* pre-reaction complex of the gas-phase protolysis Al(C₂H₅)₂I + HI → Al(C₂H₅)I₂ + C₂H₆, singlet state: PW6B95-D3(BJ)//ωB97X-D3(BJ) (remark: not checked against measurements) 298 K enthalpy referenced to the isolated reactants -27.7 kJ/mol
* additional B atom in a-TiN, in one cell, at the most stable site, with nearby atoms N 1.48, Ti 2.23, Ti 2.43, Ti 2.44, Ti 2.48, Ti 2.58, Ti 2.63, Ti 2.67, Ti 2.83 Å away, without zero-point energy: PBEsol on rescaled r2SCAN geometries (remark: not checked against measurements; a learned potential made the glass) solution energy per atom at the lowest-energy site, referenced to α-rhombohedral B -0.53 eV
* the gas-phase silylation Ti(N(CH3)2)4 + SiH2Cl2 → Ti(N(CH3)2)3(SiHCl2) + HN(CH3)2: ωB97M-V//ωB97X-D3(BJ) (remark: not checked against measurements; part of the path wasn't followed, so the barrier may be higher) TS enthalpy at 298 K relative to separated reactants (singlet pathway, step 2 of 2) 65.6 kJ/mol
* vitreous Al₃O₃N, reaction Al-O + H2 → Al-H + H-O of one molecule with one Al-O bond, for one 1.74 Å bond between the attacked Al (bound to 3 O, 1 N) and the leaving O (bound to 3 Al, at 117° and 126° to the bond), selected for a low-energy transition state: r2SCAN+rVV10 (remark: a learned potential made the glass; other bonds change too; the attacked bond doesn't fully break) reaction-energy zero-point correction ΔZPE (free gas and pristine glass as reference) 0.28 eV
* Si0.5Ge0.5(100)-(2×1), with one F on each dimer atom, etch step F2(g) → F (on a further Ge and a further Ge) + F (on the site's own Ge), with the surface's Ge-Ge and Ge-F parted, and Ge-F formed (the first reaction of F2 near the Ge-Ge back bond of (*Ge)(*Si)GeF2; once the site has reacted with 1 F2), at a site with one Ge that starts bonded to F at 1.72, F at 1.78, Si at 2.40 and Ge at 2.43 Å, 1.22 nm² cell: r2SCAN+rVV10 (remark: this method missed its lab check on barriers; another bond may react more easily; no saddle was found; one random arrangement of the alloy; the barrier from the intact adsorbed state is unknown) energy barrier measured from the path's initial state 0.00 eV
* polar orthorhombic HfO₂ (space group 29) with cation-site La at 6.25% and compensating O vacancies on 1.56% of the O sublattice, polar-phase (001) in-plane lattice, ε_∥ = 0%, this phase in its lowest-energy epitaxial orientation, single quasirandom Hf₃₀La₂O₆₃ supercell: r2SCAN+rVV10 average volume per cation 33.78 Å³, σ_∥ (mean in-plane stress, tensile positive) 0.0 GPa
* the reaction Ti(CH3)Cl3* → Ti(CH2)Cl3* + H* on Si-terminated C54-TiSi2(111) precovered with 17.6 Ti per nm², 1.36 nm² cell: r2SCAN+rVV10//rev-vdW-DF2 (remark: the same calculation in rev-vdW-DF2 missed its lab check on clean surfaces' barriers; the program warned about an electronic state) apparent activation energy relative to the gas-phase reactant -5.30 eV
* beta-Si3N4 (P63/m), Mg on Si's site next to Si on N's site, on the N site with 3 Si neighbours at a mean 1.73 Å, net spin 1 μB at charge 0 and 0 μB at charge -1, in a metastable form at charge -1: HISS (remark: such values missed their lab check) Franck–Condon energy E_FC in final charge state 0, from the ground-state geometry of initial charge state -1 0.92 eV, HR factor, q = 0, starting at the q = -1 geometry 18, energy of the effective phonon mode at charge 0, 1D configuration coordinate for the 0/-1 transition 45 meV, Franck–Condon energy E_FC in final charge state -1, from the ground-state geometry of initial charge state 0 0.92 eV, HR factor, q = -1, starting at the q = 0 geometry 17, energy of the effective phonon mode at charge -1, 1D configuration coordinate for the 0/-1 transition 46 meV
* C interstitial near the interface of SiO₂ on the (0001) and (000-1) faces of 4H-SiC, model 3, 1.9 Å inside 4H-SiC at interface 1 with SiO₂ (Si face, (0001)), bonds to 1 C plus 2 Si in the +2 charge state and to 4 Si in the -2 charge state: DFT (r2SCAN) (remark: one site in one model; the defect moves or rebonds away from this site; its depth differs with its charge; the same calculation in HSE06 missed its lab check) effective U for charge state +1 0.61 eV, effective U for charge state 0 0.70 eV, effective U for charge state -1 0.99 eV
* oxygen vacancy in amorphous In–Al–Zn–O (In:Al:Zn = 3:1:2), averaged across sites: DD-PBE0 + transition-state theory with r2SCAN prefactors (remark: a learned potential made the glass; not checked against measurements; in r2SCAN it would probably ionise first at most sites; a larger cell would probably lower r2SCAN's barrier at most sites) base-10 logarithm of the transition-state-theory rate (per second) for the lowest-barrier vacancy hop, q = 0, 100 °C -8.4, base-10 logarithm of the transition-state-theory rate (per second) for the lowest-barrier vacancy hop, q = 0, 250 °C -2.0, base-10 logarithm of the transition-state-theory rate (per second) for the lowest-barrier vacancy hop, q = 0, 400 °C 1.5
* HfC (hafnium(IV) carbide) (Fm3̄m, no. 225), substitutional antimony on the carbon site, element-rich limits at μ_i = μ_i(pure element) or where a vacancy formation energy reaches zero, other compounds neglected: optB86b-vdW on r2SCAN geometries (remark: not checked against measurements) Sb impurity formation energy in the Hf-rich limit, referenced to bulk Sb 4.68 eV, Sb impurity formation energy in the C-rich limit, referenced to bulk Sb 6.09 eV
* reaction AlH3(N(CH3)3)* → AlH2(N(CH3)3)* + H* on Al-terminated γ-TiAl(110) precovered with 3.7 N(CH3)2 per nm², slab cell with a surface area of 1.37 nm²: r2SCAN+rVV10//rev-vdW-DF2 (remark: the same calculation in rev-vdW-DF2 missed its lab check on clean surfaces' barriers; the layer rearranges into a higher form than its reference, and a lower one may exist; an adsorbed state may be short-lived; the slab's lower magnetic state isn't used) activation barrier relative to the adsorbed reactant 0.05 eV
* HfO2/SiO2 on Si(001), Hf atom (bonded to 6 O at 1.97 to 2.20 Å; 4.9 Å into the amorphous HfO2 from the SiO2/HfO2 interface nearest the channel's upper face) in a stack: HSE06 ΔSCF (remark: atoms' shifts narrowly missed their lab check; one small model of the interface; a final state kept from drawing electrons into an empty level; the frozen core made Hf's shifts 21% too large in test molecules) Hf 4f binding energy shift relative to the average inside the amorphous HfO₂ 0.06 eV
* a 6-atom Nb cluster on bare GaAs(110), unreacted with the surface: HSE06+D3(BJ)//r2SCAN+rVV10 (remark: the same calculation in r2SCAN+rVV10 missed its lab check; an atom lies within the surface; a larger cell may hold a lower, longer shape; rests on an intact structure that is metastable against reacting with the surface; the flat form isn't level) total energy difference, heaped or upright configuration minus flat-lying configuration -1.79 eV
* wurtzite AlN (P63mc), Be on Al's site next to Zn on Al's site, charge -1, spin 1/2, about Cs symmetry, nucleus: N with 4 Al at 1.88 to 1.90 Å, 2.92 Å from the atom with the most spin, mean of 2 alike: PBEsol on HSE06 geometries ¹⁴N Fermi contact hyperfine constant 1.57 MHz, dipolar hyperfine coupling T of ¹⁴N (A∥ = A_iso + 2T) 1.87 MHz, ¹⁴N nuclear quadrupole coupling constant 0.17 MHz, local spin population from Voronoi analysis 0.034 electrons
* gaseous NbF5(NHMe2), name: (dimethylamine)pentafluoroniobium: binary-encounter-Bethe (BEB) theory on Hartree-Fock orbitals with an ωB97M-V threshold (remark: not checked against measurements) 12 eV total electron ionisation (EI) cross-section 0.0286 Å², 15 eV total electron ionisation (EI) cross-section 0.263 Å², 20 eV total electron ionisation (EI) cross-section 1.87 Å², 30 eV total electron ionisation (EI) cross-section 6.58 Å², 50 eV total electron ionisation (EI) cross-section 11.7 Å², 70 eV total electron ionisation (EI) cross-section 13.7 Å²
* HCOOH* dissociation to HCOO* + H* on C₂H₅/Ru(101̄5) with 5.9 C₂H₅ species/nm², slab cell with a surface area of 1.35 nm²: r2SCAN+rVV10//rev-vdW-DF2 (remark: the same calculation in rev-vdW-DF2 missed its lab check on clean surfaces' barriers; the layer rearranges into a higher form than its reference, and a lower one may exist; the layer has a lower arrangement that the search missed; the search may have missed a lower arrangement of the layer) activation barrier relative to the adsorbed reactant 0.25 eV
* substitutional gold impurity at the Σ5 (210)[001] symmetric tilt grain boundary in face-centered cubic copper, 1 Au/(0.14 nm² GB), tension ⊥ GB, T = 0 K, fixed lateral cell, 30-site bicrystal, min. width 3.6 Å, GB–GB distance 12 Å, ε vs. clean bicrystal length, tension > 0: DFT-PBEsol axial stress at an applied strain of 0% -5.0 GPa, axial stress at an applied strain of 3% 1.5 GPa, axial stress at an applied strain of 6% 6.8 GPa, axial stress at an applied strain of 9% 11.1 GPa, axial stress at an applied strain of 12% 14.5 GPa, axial stress at an applied strain of 15% 17.3 GPa
* regular Si-Si bond with an added S atom near the Si₄O₅N₂/Si(001) interface, depth in a-Si₄O₅N₂ = 0.1 Å, relative to interface 2: DFT (r2SCAN) (remark: one site in one model; a lower state of another sort isn't counted; the passivant doesn't stay bonded at the defect; includes a wider rearrangement of the stack; not checked against measurements) passivation reaction energy (negative if exothermic) exchanging atoms with orthorhombic S8 (Fermi level at mid-gap of Si) -0.76 eV, passivation energy E_pass (H₂S in, H₂ out, negative = exothermic) at midgap Fermi level of Si -0.48 eV
* ordered Hf₀.₅Zr₀.₅O₂ (Pc, no. 7), aluminum–aluminum defect pair (Al_Hf–Al_Hf), polar orthorhombic phase, Hf and Zr in alternate (001) planes, charge -1, spin 1/2, about C1 symmetry, nucleus: Zr with 7 O at 2.05 to 2.35 Å, 3.52 Å from the atom with the most spin: hybrid DFT (HSE06) (remark: this charge is never the stable one) C_Q(⁹¹Zr) -27.3 MHz, asymmetry of the EFG tensor 0.75, local spin population from Voronoi analysis -0.001 electrons, spin-up minus spin-down s occupation in the atom's PAW sphere -0.001 electrons, atomic d spin population ρ_d (PAW sphere) -0.001 electrons
* vitreous MgAl₂O₄, reaction Al-O + HF → Al-F + H-O of one molecule with one Al-O bond, for one 1.84 Å Al–O bond chosen for a low-energy transition state, attacked Al bonded to 5 O, leaving O bonded to 2 Al and 1 Mg at 94° and 141° to that bond: transition-state theory on r2SCAN+rVV10 (remark: not checked against measurements; a learned potential made the glass; the search is unsure in glasses with a metal; the attacked bond doesn't fully break; no tunnelling or back reaction) log₁₀ k (k in s⁻¹, from the reactant complex, 400 °C) 11.2, base-10 logarithm of the per-bond reaction rate in s⁻¹ under equilibrium with the gas phase (p = 1 bar, T = 400 °C) 8.0, log₁₀ k (k in s⁻¹, from the reactant complex, 900 °C) 12.1, base-10 logarithm of the per-bond reaction rate in s⁻¹ under equilibrium with the gas phase (p = 1 bar, T = 900 °C) 7.3
* Ir(111), with a quarter layer of O in fcc hollows (2×2), band of the C-C stretch of CH bonded to two C and Ru (mixed with the bend of CH bonded to two C and Ru; the higher in wavenumber of 2 such; 4 modes per cell) at the reacting site after the step RuCp2 → C10H9Ru* + H* (RuCp2 dissociates at a C-H bond of a ring), 1.0 nm² cell: r2SCAN+rVV10 (remark: not checked against measurements; the product may have lower forms) infrared intensity I_⊥ (per cell, field perpendicular to the surface plane) 4.2 km/mol
* GeO₂/Ge(001), Ge atom (bonded to 1 O at 1.78 Å and 3 Ge at 2.47 to 2.54 Å; 1.5 Å from the defect's centre; 1.2 Å into the Ge from the interface) at an O vacancy (charge 0; 0.1 Å into the amorphous GeO2 from the interface) in a stack: r2SCAN ΔSCF on HSE06 geometries (remark: atoms' shifts narrowly missed their lab check; one small model of the interface) Ge 2p BE shift vs. the same atom without the defect -0.21 eV
* P-doped In₂O₃ (Ia-3, 9.5×10²⁰ cm⁻³, 3.12% of In sites substituted), neutral dopant in a periodic supercell, site coordinated by 6 O, undoped r2SCAN lattice parameters, site symmetry 2, without SOC: TASK on r2SCAN geometries (remark: the same calculation in HSE06 missed its lab check) computed electron-induced band gap change in the pristine host (jellium model, equal carrier density) -0.107 eV, absorption-edge upshift ΔE (undoped host + jellium, same electron concentration n) 1.535 eV, optical effective mass of the undoped host with the same number of electrons added in a jellium background 0.458 mₑ, intraband plasma frequency of the pure host at equal electron doping with a homogeneous neutralizing background 2.40 eV